- Rb8Rh2O9 [P-1]: r2SCAN largest atomic moment 1.42 μB, magnetisation 0.00 T, lead of parallel spins over the best other order -63 meV per magnetic atom
- Ca2O3(BrO3)3 [P1]: r2SCAN largest atomic moment 0.31 μB
- MnTcI3Br3 [P3]: r2SCAN+U largest atomic moment 4.51 μB, magnetisation 0.00 T, lead of parallel spins over the best other order -13.5 meV per magnetic atom
- GdAg3In2 [R3m]: r2SCAN largest atomic moment 7.28 μB, magnetisation 0.70 T, size of the spin polarisation at Fermi level 7 %, lead of parallel spins over the best other order 9 meV per magnetic atom
- Mn2NiGe [P4/mmm]: r2SCAN largest atomic moment 3.60 μB, magnetisation 0.00 T, size of the spin polarisation at Fermi level 0.0 %, lead of parallel spins over the best other order -84.8 meV per magnetic atom
- Fe3VO7 [R3m]: r2SCAN+U largest atomic moment 3.85 μB, magnetisation 0.00 T, lead of parallel spins over the best other order -153.5 meV per magnetic atom
- Mn3Re2O12 [R-3]: r2SCAN largest atomic moment 3.73 μB, magnetisation 0.00 T, lead of parallel spins over the best other order -34 meV per magnetic atom
- W2Fe5Al3 [R-3m]: r2SCAN largest atomic moment 2.22 μB, magnetisation 0.11 T, size of the spin polarisation at Fermi level 14 %
- GdPd [Cmcm]: r2SCAN largest atomic moment 7.13 μB, magnetisation 1.89 T, size of the spin polarisation at Fermi level 2 %, lead of parallel spins over the best other order 3 meV per magnetic atom; vs lab value: saturation magnetisation = 2.02 T (CrB type, polycrystal, 3.95 K, vibrating sample magnetometer)
- Li3EuMoN4 [I222]: r2SCAN largest atomic moment 6.19 μB, magnetisation 0.65 T, size of the spin polarisation at Fermi level 100 %, lead of parallel spins over the best other order 17 meV per magnetic atom
- Ca2CrOsO6 [P21/m]: r2SCAN+U largest atomic moment 2.30 μB, magnetisation 0.00 T, lead of parallel spins over the best other order -141 meV per magnetic atom
- LiNiO2 [P21/c]: r2SCAN+U largest atomic moment 0.99 μB, magnetisation 0.00 T, lead of parallel spins over the best other order -3 meV per magnetic atom
- Mn2NiGa [Pmma]: r2SCAN+rVV10 largest atomic moment 3.61 μB, magnetisation 0.00 T, size of the spin polarisation at Fermi level 0.0 %, lead of parallel spins over the best other order -141 meV per magnetic atom
- USeS [P4/nmm]: r2SCAN largest atomic moment 1.91 μB, magnetisation 0.00 T, lead of parallel spins over the best other order -3 meV per magnetic atom; vs lab value: USeS (PbCl2 type, Pnma): saturation moment per atom = 0.333 μB
- Ba8Mn13Pd3O40 [P2/m]: r2SCAN+U (remark: the magnetic order is undecided) largest atomic moment 2.70 μB, magnetisation 0.21 T, lead of parallel spins over the best other order -33 meV per magnetic atom
- LiMnN [Fddd]: r2SCAN largest atomic moment 3.46 μB, magnetisation 0.00 T, lead of parallel spins over the best other order -853.6 meV per magnetic atom
- Tc2Al5 [C2/m]: r2SCAN (remark: the magnetic order is undecided) largest atomic moment 0.43 μB, magnetisation 0.11 T, size of the spin polarisation at Fermi level 75 %, lead of parallel spins over the best other order 1 meV per magnetic atom
- MnSn4Te5 [Pmn21]: r2SCAN largest atomic moment 4.27 μB, magnetisation 0.00 T, lead of parallel spins over the best other order -298 meV per magnetic atom
- NaCrTiO4 [P2/c]: r2SCAN largest atomic moment 2.35 μB, magnetisation 0.00 T, lead of parallel spins over the best other order -17 meV per magnetic atom
- Li2V7O9 [C2/m]: r2SCAN largest atomic moment 1.92 μB, magnetisation 0.00 T, size of the spin polarisation at Fermi level 0.0 %, lead of parallel spins over the best other order -314 meV per magnetic atom
- Rb3Co4O8 [C2]: r2SCAN+U largest atomic moment 2.86 μB, magnetisation 0.04 T, lead of parallel spins over the best other order -371 meV per magnetic atom
- CrPSe [P213]: PBE largest atomic moment 2.70 μB, magnetisation 0.66 T, lead of parallel spins over the best other order 80 meV per magnetic atom
- Ca2MnCoH8 [Amm2]: PBEsol (remark: the magnetic order is undecided) largest atomic moment 1.05 μB, magnetisation 0.00 T, size of the spin polarisation at Fermi level 0.0 %, lead of parallel spins over the best other order -3 meV per magnetic atom
- LiBi2OsO6 [R3]: r2SCAN largest atomic moment 1.30 μB, magnetisation 0.00 T, lead of parallel spins over the best other order -49 meV per magnetic atom